| formula | space group | system | functional | remark | result | expt. |
|---|---|---|---|---|---|---|
| SnPbO2 | P4mm, no. 99 | two-dimensional (2D) nanosheet, 1L | rev-vdW-DF2 | - | calculated energy band gap 2.41 eV | - |
| LiC | Immm, no. 71 | neutral missing lithium atom (v_Li), 32-atom simulation cell, -1.2% equibiaxial strain parallel to (001) | GGA-PBEsol | - | average outward displacement of the defect's nearest neighbors 0.100 Å; largest displacement of a host atom 0.292 Å | - |
| (100)-oriented ZrO2 surface | P42/nmc, no. 137 | 5.4-Å-thick slab | GGA-PBE | - | surface energy per unit area 1.69 J/m2 | ZrO2 (tetragonal, P42/nmc): mean surface energy = 0.9 J/m² (powder, nanostructure, surface enthalpy, nanocrystalline, area from XRD crystallite size, oxide melt solution calorimetry) |
| Nb3CN2 | P6322, no. 182 | - | GGA-PBE | - | mean atomic volume 11.0 Å3/atom | - |
| (100)-oriented Ni2CoSi6 surface | I4/mmm, no. 139 | 5.7-Å-thick slab | LDA | doubtful: it includes the strain energy of another functional's geometry | surface energy per unit area 1.87 J/m2 | - |
| YLaSi | I4/mmm, no. 139 | - | PET-MAD-S 1.6 (machine-learned potential) | - | mean atomic volume 27.8 Å3/atom | - |
| CeTe | - | thin (001)-oriented layer, thickness ≈ 12 Å, N substituted for the outermost Te | GGA-PBEsol | - | ⟨d_NN⟩ 2.518 Å; separation of the outermost nuclei along the surface normal 8.616 Å; separation between a replacement atom and the closest atom in the rest of the thin film 2.036 Å | - |
| Cu3InO2 | R-3m, no. 166 | cadmium on the indium site (Cd_In), 1/4 substitution | GGA-PBEsol | - | substitution energy 0.45 eV | - |
| (001)-oriented ZnHg2Be surface | P21, no. 4 | 18.8-Å-thick slab | PBE+D3(BJ) | doubtful: it includes the strain energy of another functional's geometry | surface energy per unit area 0.91 J/m2 | - |
| (11-20)-oriented α-AlNaO2 surface | - | 5.7-Å-thick slab | PBEsol+D3(BJ) | - | calculated energy band gap 3.75 eV | - |
| (100)-oriented SnNiAg2 surface | Pmn21, no. 31 | 4.6-Å-thick slab | GGA-PBEsol | - | electron work function 4.42 eV | - |
| SnGe3Si4C8 | R3m | - | AM05 | - | direction-averaged hole mass m_h (harmonic mean) 0.446 m0 | - |
| Nb | - | substitutional zirconium atom (Zr_Nb), 1/32 substitution | SevenNet-0 (machine-learned potential) | - | substitution energy 0.42 eV | - |
| NbHfO4 | P-4m2, no. 115 | - | GGA-PBEsol | doubtful | electronic density of states near the Fermi level (within about 0.4 eV) 0.516 states/eV per atom | - |
| WMoInCsO8 | P3m1, no. 156 | neutral cesium interstitial (Cs_i), vs. pure elements, 36 atoms/cell | GGA-PBE | - | formation energy E_f -0.35 eV | - |
| 2H-SiC | P63mc | (11-20) surface, 6.2 Å film, hydrogen-capped | PBE0@PBE | - | EA 1.18 eV | - |
| Ca2HfZrS6 | R3 | - | WC | - | mean atomic volume 23.1 Å3/atom | - |
| TiTaSi4 | Amm2 | - | r2SCAN+SOC | - | electronic density of states near the Fermi level (within about 0.2 eV) 0.405 states/eV per atom | - |
| (001)-oriented Zn2Mg3O5 surface | Immm, no. 71 | 15.1-Å-thick slab | PBE+D2 | - | EA 4.47 eV | - |
| (110)-oriented InKS2 surface | I-42d, no. 122 | 5.1-Å-thick slab | GGA-PBEsol | - | EA 2.35 eV | - |
| (100)-oriented Mg5S3Te2 surface | I-4m2, no. 119 | 6.4-Å-thick slab | GGA-PBEsol | - | calculated energy band gap 2.00 eV | - |
| 2H-MnBaO3 | P63/mmc, no. 194 | - | GGA-PBE | not the ground state | calculated energy band gap 0.34 eV | - |
| vacancy-ordered double perovskite PtRb2Cl6 | - | neutral missing rubidium atom (v_Rb), supercell size: 36 atoms | GGA-PBE | doubtful | net μ_spin per cell 0.999 μB | - |
| (11-20)-oriented TiS surface | P-6m2, no. 187 | 11.3-Å-thick slab | PET-OMat-S (machine-learned potential) | - | surface energy per unit area 1.43 J/m2 | - |
| InSe | Pnnm, no. 58 | - | GGA-PBEsol | - | mean atomic volume 25.5 Å3/atom | - |
| (10-10)-oriented RbCsCl2 surface | P-3m1, no. 164 | 16.0-Å-thick slab | GGA-PBE | - | EA 1.71 eV | - |
| Li2BaMgAsPO8 | P3 | Hg substituting for Li (site 1 of 2), 25% Hg | GGA-PBEsol | - | calculated E_LUMO − E_HOMO 0.000 eV | - |
| ZnSiCS | R3m | - | PET-OMat-S (machine-learned potential) | without LO-TO splitting | maximum zone-center phonon frequency (no LO-TO splitting) 664 cm^-1 | - |
| PbGaIn2Sr2 | P3m1, no. 156 | aluminum on the gallium site (Al_Ga), 1/4 substitution | GGA-PBE | - | substitution energy 0.28 eV | - |
| SnSiO4 | - | thin (010)-oriented layer, thickness ≈ 10 Å, indexed as {110} in the underlying tetragonal cell | HSEsol | - | EA 5.51 eV | - |
| GaAs | - | thin (110)-oriented layer, thickness ≈ 8 Å, P substituted for the outermost As | revPBE | - | valence band maximum below the vacuum level 4.89 eV | - |
| (100)-oriented PbFCl-type BaFCl surface | - | 6.5-Å-thick slab | PBE0@PBE | - | calculated min. direct gap 6.466 eV | - |